Calculated properties

crystal & case & functional & remark & mean effective coordination number of Lu & mean bond length of Lu [Å] & mean Bader charge of Lu [e] & shortest distance from Lu to Lu [Å] & shortest distance from Lu to O vacancy [Å] & mean change in the bond vectors far from the dopants [Å] \\
\hline
free-standing (100) slab of polar orthorhombic (Pca21) ZrO$_2$ with 6 cation layers & polarization along c, 1×2 supercell of 51 Å², unpassivated, 2 Lu on Zr sites plus 1 V_O, dopants in the central layers & r2SCAN+rVV10 & not checked against measurements; the doped film is only metastable & 5.9 & 2.176 & 2.09 & 3.75 & 2.17 & 0.12 \\
freestanding (001)-oriented monoclinic HfO$_2$ (P21/c) thin film with a thickness of 6 cation layers & bare 2×1 supercell of 53 Å² with 2 Lu substituting for Hf and 1 O vacancy, dopants in cation layer 2 from the surface & r2SCAN+rVV10 & not checked against measurements; includes a move of the O vacancy to the surface & 6.15 & 2.199 & 2.10 & 3.33 & 3.85 & 0.02 \\